Computed values

With transition-state theory on RPBE//r2SCAN+rVV10, we obtain for the reaction (O)2Zr(C5H5)(NMe2)* + H2O → (O)2Zr(C5H5)(OH)* + HNMe2 (co-reactant's ligand exchange; following O-H* + ZrCp(NMe2)3 → O-Zr(C5H5)(NMe2)2* + HNMe2 and then O-H* + O-Zr(C5H5)(NMe2)2* → (O)2Zr(C5H5)(NMe2)* + HNMe2; the grafted Zr is bonded to two O of the surface) on amorphous SiO₂ surface with 4.1 OH groups per square nanometer (1.45 nm² cell) (remark: r2SCAN+rVV10 missed its lab check on barriers; a higher saddle may lie on the way; one patch of a glass that a learned potential made; the reference surface relaxed to a lower form) a log10 of the rate of crossing the barrier in s⁻¹ (from the gas at 1 Torr, per free site, 100 °C) of -3.4, a log10 of the rate of crossing the barrier in s⁻¹ (from the gas at 1 Torr, per free site, 200 °C) of -2.3, a log10 of the rate of crossing the barrier in s⁻¹ (from the gas at 1 Torr, per free site, 300 °C) of -1.6, a log10 of the rate of crossing the barrier in s⁻¹ (from the gas at 1 Torr, per free site, 400 °C) of -1.0, a log10 of the rate constant of crossing the barrier in s⁻¹ (from the adsorbed state, 100 °C) of 1.9 and a log10 of the rate constant of crossing the barrier in s⁻¹ (from the adsorbed state, 200 °C) of 3.8.